Crystal & System & Method & Remark & Result \\
\hline
a Se vacancy with added 2 H near the interface of amorphous Al2O3 on monolayer WSe2 & 1.6 Å into the monolayer WSe2 from interface 1 & HSE06+D3(BJ) & one site in one model & net spin moment (charge state -2) 2 μB; largest Hirshfeld spin of one atom, on W (charge state -2) 0.76 μB \\
O vacancy in the near-interface region of SiO2 on polar-face Al0.25Ga0.75N & 1.8 Å into the amorphous SiO2 from interface 2, the N face, (000-1), of Al0.25Ga0.75N against SiO2, at a site bonded to 1 Ga + 1 Si & HSE06 & one site in one model; the defect moves or rebonds away from this site & net spin moment (charge state +2) 0.00 μB; shortest distance across the vacancy, Si-Ga (charge state +2) 3.05 Å \\
interstitial O near the interface of orthorhombic Hf0.5Zr0.5O2(100) on amorphous SiO2 & 1.0 Å into the amorphous SiO2 from interface 2, bonded to 1 O at charge +2, bonded to 1 Hf + 1 Si at charge -2 & HSE06 & one site in one model & net spin moment (charge state +1) 1 μB; length of the O atom's shortest bond, to O (charge state +1) 1.286 Å; intrinsic atomic orbital (IAO) charge of the O atom (charge state +1) -0.21 e; largest Hirshfeld spin of one atom, on O (charge state +1) 0.51 μB \\
an O vacancy near the interface of amorphous HfO2 on amorphous Al2O3 & 0.9 Å into the amorphous Al2O3 from interface 1, at a site bonded to 2 Al + 1 Hf & HSE06 & one site in one model & net spin moment (charge state 0) 0.00 μB; shortest distance across the vacancy, Al-Al (charge state 0) 3.24 Å \\
substitutional In on an Al site near the amorphous Al2O3/amorphous In3GaZn2O8 interface & 0.3 Å into the amorphous Al2O3 from interface 1, at a site bonded to 4 O & HSE06 & one site in one model & net spin moment (charge state 0) 0.00 μB; length of the In atom's shortest bond, to O (charge state 0) 1.997 Å; intrinsic atomic orbital (IAO) charge of the In atom (charge state 0) 1.30 e \\
O vacancy with added N near the interface of monoclinic HfO2(001) on amorphous SiO2 & 0.6 Å into the amorphous SiO2 from interface 1 & HSE06 & one site in one model & net spin moment (charge state -1) 0.00 μB; length of the N atom's shortest bond, to Si (charge state -1) 1.673 Å; intrinsic atomic orbital (IAO) charge of the N atom (charge state -1) -1.11 e \\
V_Ge center in the near-interface region of SiO2-on-Si0.75Ge0.25(110) with Si0.75Ge0.25 strained in plane to Si & 8.7 Å into the Si0.75Ge0.25 from interface 1, at a site bonded to 2 Ge + 2 Si & HSE06 & one site in one model & net spin moment (charge state -2) 0.00 μB; shortest distance across the vacancy, Si-Ge (charge state -2) 2.83 Å \\
N on O's site near the interface of amorphous Al2O3 on amorphous InGaZn4O7 & 0.8 Å into the amorphous Al2O3 from interface 1, at a site bonded to 2 Al + 1 Zn & HSE06 & one site in one model & net spin moment (charge state +1) 0.00 μB; length of the N atom's shortest bond, to O (charge state +1) 1.571 Å; intrinsic atomic orbital (IAO) charge of the N atom (charge state +1) -0.73 e \\
H interstitial defect in the vicinity of the monoclinic ZrO2(001)/a-SiO2 interface & 0.4 Å into the amorphous SiO2 from interface 1, bonded to 1 O at charge +1, bonded to 2 Zr at charge -1 & HSE06 & one site in one model; its depth differs with its charge & net spin moment (charge state -1) 0.00 μB; length of the H atom's shortest bond, to Zr (charge state -1) 1.982 Å; intrinsic atomic orbital (IAO) charge of the H atom (charge state -1) -0.28 e \\
interstitial Rh atom in a-SiOₓ (x = 1.5) & charge +1, mean over cells' lowest sites & r2SCAN & the glass is a bond-switching model & net spin moment 0.0 μB \\
an N vacancy with added H near the interface of Al2O3 on Al0.25Ga0.75N(0001) & 1.5 Å into the Al0.25Ga0.75N from interface 1, the Ga face, (0001), of Al0.25Ga0.75N against Al2O3 & HSE06 & one site in one model & net spin moment (charge state +1) 1 μB; length of the H atom's shortest bond, to Ga (charge state +1) 1.669 Å; intrinsic atomic orbital (IAO) charge of the H atom (charge state +1) -0.17 e; largest Hirshfeld spin of one atom, on Ga (charge state +1) 0.22 μB \\
V_O–F complex near the a-Al2O3/bixbyite In2O3(001) interface & 0.0 Å into the amorphous Al2O3 from interface 2 & HSE06 & one site in one model & net spin moment (charge state +1) 0.00 μB; length of the F atom's shortest bond, to Al (charge state +1) 1.856 Å; intrinsic atomic orbital (IAO) charge of the F atom (charge state +1) -0.48 e \\
regular O atom (as a self-trapping site) near the interface of SiO2 on the polar faces of 4H-SiC (model 3) & 1.1 Å into the amorphous SiO2 from interface 1, the Si face, (0001), of 4H-SiC against SiO2, at a site bonded to 2 Si & HSE06 & one site in one model & net spin moment (charge state 0) 0.00 μB \\
nitrogen on the oxygen site with added hydrogen near the interface of a-Al2O3 on a-InGaZnO4 & 0.6 Å into the amorphous InGaZnO4 from interface 2 & HSE06 & one site in one model; the passivant doesn't stay bonded at the defect & net spin moment (charge state +4) 2 μB; largest Hirshfeld spin of one atom, on N (charge state +4) 1.01 μB \\
N_O point defect near the interface of SiO2 on Si3N4 & 0.3 Å into the amorphous Si3N4 from interface 2, at a site bonded to 2 Si & HSE06 & one site in one model & net spin moment (charge state -1) 0.00 μB; length of the N atom's shortest bond, to Si (charge state -1) 1.604 Å; intrinsic atomic orbital (IAO) charge of the N atom (charge state -1) -1.25 e \\
interstitial H near the Al2O3/In0.5Ga0.5As(110) interface & 8.0 Å into the In0.5Ga0.5As from interface 2, the lower (110) face of In0.5Ga0.5As against Al2O3, bonded to 1 As at charge +1, bonded to 1 Ga at charge -1 & HSE06 & one site in one model & net spin moment (charge state 0) 1 μB; length of the H atom's shortest bond, to As (charge state 0) 1.712 Å; intrinsic atomic orbital (IAO) charge of the H atom (charge state 0) -0.06 e; largest Hirshfeld spin of one atom, on As (charge state 0) 0.30 μB \\
V_O + H near the interface of o-Hf0.5Zr0.5O2(100) on amorphous Al2O3 & 0.7 Å into the amorphous Al2O3 from interface 1 & HSE06 & one site in one model; the passivant doesn't stay bonded at the defect & net spin moment (charge state +2) 1 μB; length of the H atom's shortest bond, to O (charge state +2) 0.970 Å; intrinsic atomic orbital (IAO) charge of the H atom (charge state +2) 0.39 e; largest Hirshfeld spin of one atom, on Hf (charge state +2) 0.31 μB \\
Ga on the As sublattice near the interface of an In0.5Ga0.5As film pseudomorphic to InP(001) & 6.7 Å into the In0.5Ga0.5As from interface 1, at a site bonded to 2 Ga + 2 In & HSE06 & one site in one model & net spin moment (charge state -2) 0.00 μB; length of the Ga atom's shortest bond, to Ga (charge state -2) 2.394 Å; intrinsic atomic orbital (IAO) charge of the Ga atom (charge state -2) -0.46 e \\
In substitutional at the S site of freestanding single-layer 1T-SnS2 & - & HSE06 & the same atoms are lower as another defect; such sites, shapes and spins missed their lab check & net spin moment (charge +1) 0.0 μB; distance from the In atom to its nearest neighbour, S (charge +1) 2.85 Å; height of the In atom above the sheet's outer atomic plane (charge +1) 1.82 Å; Bader charge of the In atom (charge +1) 0.72 e; net spin moment (charge 0) 1 μB; distance from the In atom to its nearest neighbour, S (charge 0) 2.92 Å \\
O vacancy near the interface of HfO2/SiO2 on the (110) surface of Si & 0.1 Å into the amorphous HfO2 from interface 2, the first interface of SiO2 with HfO2, at a site bonded to 2 Hf + 1 Si & HSE06 & one site in one model & net spin moment (charge state +1) 1 μB; shortest distance across the vacancy, Si-Hf (charge state +1) 3.39 Å; largest Hirshfeld spin of one atom, on Si (charge state +1) 0.60 μB \\
complex of one nitrogen vacancy and 2 hydrogen atoms near the interface of Si3N4 on the polar surfaces of GaN & 1.4 Å into the GaN from interface 1, the Ga face, (0001), of GaN against Si3N4 & HSE06 & one site in one model; its depth differs with its charge & net spin moment (charge state +1) 0.00 μB \\
Si on Hf's site near the interface of Hf0.5Zr0.5O2/SiO2 on Si(001) & 0.7 Å into the amorphous Hf0.5Zr0.5O2 from interface 2, the first interface of SiO2 with Hf0.5Zr0.5O2, at a site bonded to 6 O & HSE06 & one site in one model & net spin moment (charge state 0) 0.00 μB; length of the Si atom's shortest bond, to O (charge state 0) 1.629 Å; intrinsic atomic orbital (IAO) charge of the Si atom (charge state 0) 1.75 e \\
interstitial Ga atom in a-SiOₓ (x = 1.75) & charge +1, mean over cells & r2SCAN & the glass is a bond-switching model & net spin moment (at the start of migration) 0.0 μB; distance from Ga to its nearest atom (at the start of migration) 2.46 Å; strain energy of the glass (at the start of migration) 0.34 eV \\
regular Si-Si bond with added OH near the interface of Si4O5N2 on Si(001) & 1.0 Å into the Si from interface 1 & HSE06 & one site in one model; the defect moves or rebonds away from this site & net spin moment (charge state -1) 0.00 μB \\